Within ωB97M-V//PBE0-D3(BJ), the gas-phase reaction Si(OiPr)4 → SiH(OiPr)3 + Me2CO (remark: not checked against measurements) is found to have an enthalpy of activation, ΔH‡, at T = 298 K for one step of 292.3 kJ mol⁻¹, a single-step Gibbs free energy barrier at 298 K and 1 bar of 294 kJ mol⁻¹, a single-step Gibbs free energy barrier at 500 K and 1 bar of 294 kJ mol⁻¹ and a single-step Gibbs free energy barrier at 700 K and 1 bar of 293 kJ mol⁻¹. Within PBE0-D3(BJ), the gas-phase reaction AsEt3 + NH3 → AsEt2(NH2) + C2H6 (remark: not checked against measurements; the barrier from the reactants' complex may be much higher) is found to have a Δ‡H (one step, 298 K, from separated reactants) of 245.9 kJ mol⁻¹ and an entropic term ΔS‡ of the one-step barrier at 298 K and 1 bar, measured from separated reactants of -151 J/(mol K). Within r²SCAN-D4//ωB97X-D3(BJ), the gas-phase conversion of Rh(CH2CHCH2)(CO)2 to Rh(HCOO)(CO)2 via protonolysis by HCOOH with release of CH3CHCH2 (remark: the same calculation in ωB97M-V missed its lab check on activation energies; part of the path wasn't followed, so the barrier may be higher) is found to have an activation enthalpy at 298 K relative to the separated reactants on the singlet surface of 37.9 kJ mol⁻¹. the gas-phase reaction Al(tBu)3 + NH3 → Al(tBu)2(NH2) + isobutane was studied in CCSD(T)//PBE0-D3(BJ) (remark: not checked against measurements; the barrier from the reactants' complex may be much higher), where its Δ‡H (one step, 298 K, from separated reactants) equals 9.0 kJ mol⁻¹. Within r²SCAN-D4//ωB97X-D3(BJ), the gas-phase reaction HfI4 + cyclo[CH2SiH2CH2SiH2] → Hf(CH2SiH2CH2SiH2I)I3 (second reactant: a molecular model of a carbosilane ring of two Si; surface modeled: a low-k organosilicate) (remark: not checked against measurements; another of the model's groups binds in the highest saddle, which may lie too low) is found to have an activation enthalpy at 298 K relative to the separated reactants on the singlet surface of 96.6 kJ mol⁻¹. Within ωB97M-V//ωB97X-D3(BJ), the gas-phase protolysis ZrCl4 + H2O2 → Zr(OOH)Cl3 + HCl (remark: this method missed its lab check on activation energies; the saddle lies below the separated products) is found to have an activation enthalpy at 298 K relative to the separated reactants on the singlet surface of -4.6 kJ mol⁻¹. the vapor-phase reaction of the amidinate Rh(Me-amd)(CO) with NH3 yielding RhH(Me-amd)(NH2)(CO) (Me-amd: N,N'-dimethylacetamidinate) was studied in ωB97M-V//ωB97X-D3(BJ) (remark: this method missed its lab check on activation energies), where its activation enthalpy at 298 K relative to the separated reactants on the singlet surface equals 9.6 kJ mol⁻¹. the gas-phase reaction SiCl3OC(CH3)(CHC(CH3)(O)) → CH3CCC(CH3)O + SiCl3OH was studied in r²SCAN+rVV10//PBE0-D3(BJ) (remark: the same calculation in ωB97M-V missed its lab check on main-group barriers), where its ΔH‡ at 298 K for one step equals 305.4 kJ mol⁻¹. the gas-phase reaction B(OMe)3 + HF → BF(OMe)2 + MeOH was studied in CCSD(T)//PBE0-D3(BJ) (remark: not checked against measurements; the barrier from the reactants' complex may be much higher), where its Δ‡H (one step, 298 K, from separated reactants) equals 75.5 kJ mol⁻¹. Within CCSD(T)//PBE0-D3(BJ), the gas-phase reaction Hf(iPr)Cl3 → HfHCl3 + propene (remark: not checked against measurements) is found to have an enthalpy of activation, ΔH‡, at T = 298 K for one step of 128.3 kJ mol⁻¹. Within ωB97M(2)//PBE0-D3(BJ), the gas-phase reaction In(dmap)3 + H2O → In(OH)(dmap)2 + Hdmap (dmap: 1-dimethylamino-2-propoxo) (remark: not checked against measurements; the saddle lies below the separated products; the reactants first form a complex; the barrier from the reactants' complex may be much higher) is found to have a Δ‡H (one step, 298 K, from separated reactants) of -13.8 kJ mol⁻¹. Within r²SCAN-D4//ωB97X-D3(BJ), the oxidative addition reaction Ru(CO)4 + SiH2Cl2 → Ru(SiH2Cl)Cl(CO)4 in the gas phase (remark: the same calculation in ωB97M-V missed its lab check on activation energies) is found to have an activation enthalpy at 298 K relative to the separated reactants on the singlet surface of -1.5 kJ mol⁻¹. the gas-phase ligand exchange SiCl4 + SiH2Cl2 → SiHCl3 + SiHCl3 was studied in r²SCAN-D4//ωB97X-D3(BJ) (remark: not checked against measurements), where its activation enthalpy at 298 K relative to the separated reactants on the singlet surface equals 169.9 kJ mol⁻¹. the gas-phase reaction TeI2 + NH3 → TeI(NH2) + HI was studied in ωB97M(2)//ωB97M-V (remark: not checked against measurements; the saddle lies below the separated products; the barrier from the reactants' complex may be much higher), where its Δ‡H (one step, 298 K, from separated reactants) equals 71.6 kJ mol⁻¹. the gas-phase reaction Al(CH3CH(CH2)CH3)3 → AlH(CH3CH(CH2)CH3)2 + CH3C(CH2)CH3 was studied in r²SCAN-D4//PBE0-D3(BJ) (remark: the same calculation in ωB97M-V missed its lab check on main-group barriers; the saddle lies below the separated products), where its ΔH‡ at 298 K for one step equals 86.5 kJ mol⁻¹. Within r²SCAN-D4//PBE0-D3(BJ), the gas-phase reaction In(NEtMe)3 → InH(NEtMe)2 + MeN=CHMe (remark: not checked against measurements) is found to have an enthalpy of activation, ΔH‡, at T = 298 K for one step of 120.5 kJ mol⁻¹.